When O_i defect in amorphous In-Ga-Zn oxide, cation ratio In:Ga:Zn = 2:1:2 (charge -2, as an oxide ion, with O bonded to Zn at 1.92 Å, Ga at 1.93 Å, In at 2.15 Å, Ga at 2.27 Å) is calculated with r2SCAN meta-GGA (remark: a learned potential made the glass), the harmonic frequency of the defect's highest localized mode with the host clamped is 543 cm-1 and the QTAIM charge of that O atom is -1.31 e.